Computed values

| Crystal | Space group | Case | Method | Remark | Specific surface energy [J m-2] |
|---|---|---|---|---|---|
| Ti₄Pd₄Au₃ | No. 139 | (001) surface, 15.7 Å thick | GAM | doubtful: it includes the strain energy of another functional's geometry | 1.7 |
| CdHg2S2Se | Cmc21 | (010) surface, 7.3 Å film | PBEsol+D3(BJ) | doubtful: it includes the strain energy of another functional's geometry | 0.6 |
| TiCuB | No. 63 | (001) surface, 7.5 Å thick | PET-OMAD-S (machine-learned potential) | - | 2.9 |
| BaCaSi | No. 62 | (010) surface, 12.5 Å thick | DFT (PBEsol) | - | 0.7 |
| Li2Cu2TiS4 | I-42m | (001) surface, 5.6 Å film | r2SCAN+rVV10 | - | 0.5 |
| SrRu₂Ge₂ | No. 70 | (001) surface, 9.7 Å thick | r2SCAN+SOC | - | 2.1 |
| ordered AgCl₀.₅Br₀.₅ | No. 42 | (110) surface, 8.1 Å thick | DFT (PBEsol) | - | 0.1 |
| PtCu3Zn | C2/m | (100) surface, 8.2 Å film | DFT (r2SCAN) | - | 1.5 |
| KBiO₂ | No. 15 | (100) surface, 9.6 Å thick | MACE-MPA-0 (machine-learned potential) | - | 0.5 |
| Nb₃C₂ | No. 167 | (0001) surface, 10.0 Å thick | DFT (r2SCAN) | - | 3.3 |
| B19 MoRh | No. 51 | (001) surface, 4.8 Å thick | hybrid DFT (HSE06) | doubtful: it includes the strain energy of another functional's geometry | 2.5 |
| BaCaCu2Si2 | P-3m1 | (11-20) surface, 4.1 Å film | DFT (PBEsol) | - | 1.0 |
| MgCd2ZnS4 | R3m | (11-20) surface, 8.0 Å film | DFT (PBEsol) | - | 0.5 |
| Ba2IrAuGe | P4/nmm | (110) surface, 6.5 Å film | DFT (r2SCAN) | doubtful: it includes the strain energy of another functional's geometry | 0.6 |
| TiNb2Mo | F-43m | (110) surface, 9.1 Å film | PET-OMat-S (machine-learned potential) | - | 1.9 |
| RuCo₄Ni₂ | No. 107 | (100) surface, 6.3 Å thick | DFT (r2SCAN) | doubtful: the cells may differ in a second way, such as a distortion that only some of them made, so their differences needn't come from the stated change | 2.5 |
| Ti₄MoCo₃ | No. 123 | (110) surface, 8.5 Å thick | PET-OMat-S (machine-learned potential) | - | 1.9 |
| V₂CrCo | No. 123 | (110) surface, 8.1 Å thick | PET-OMat-S (machine-learned potential) | - | 2.7 |
| HfFe₆Sn₆ | No. 191 | (101̄1) surface, 12.2 Å thick | mBEEF | not the ground state; doubtful: it includes the strain energy of another functional's geometry | 1.0 |
| NbPt₃Al₂ | No. 123 | (110) surface, 8.0 Å thick | DFT (r2SCAN) | - | 1.8 |
| LaAgZn₂ | No. 62 | (001) surface, 15.3 Å thick | r2SCAN+SOC | doubtful: it includes the strain energy of another functional's geometry | 0.9 |
| PtCu | No. 26 | (110) surface, 7.9 Å thick | CHGNet 0.3.0 (machine-learned potential) | - | 1.3 |
| Co2Pd3 | R-3m | (10-11) surface, 9.2 Å film | N12 | doubtful: it includes the strain energy of another functional's geometry | 1.8 |
| Pt₃Ag₇ | No. 25 | (110) surface, 6.9 Å thick | PET-OMAD-S (machine-learned potential) | - | 1.2 |
| Zr₄FeGa | No. 124 | (110) surface, 9.1 Å thick | HISS | doubtful: it includes the strain energy of another functional's geometry | 1.5 |
| RhPt₈Al₂ | No. 12 | (001) surface, 11.8 Å thick | HSEsol | doubtful: it includes the strain energy of another functional's geometry | 2.1 |
| CaAg3In | I4mm | (100) surface, 10.3 Å film | DFT (PBEsol) | - | 0.8 |
| ScV₂ | No. 139 | (101) surface, 9.0 Å thick | DFT (PBEsol) | - | 2.0 |
| ZrNiSi | No. 139 | (001) surface, 19.4 Å thick | vdW-DF-C09 | doubtful: it includes the strain energy of another functional's geometry | 2.3 |
| BaPdAs | No. 187 | (112̄0) surface, 8.6 Å thick | TM | doubtful: it includes the strain energy of another functional's geometry | 1.0 |
| HfTiNbN3 | P3m1 | (11-20) surface, 9.3 Å film | MS0 | doubtful: it includes the strain energy of another functional's geometry | 2.4 |
| Ti2SnN | P63/mmc | (11-20) surface, 7.8 Å film | hybrid DFT (HSE06) | doubtful: it includes the strain energy of another functional's geometry | 1.5 |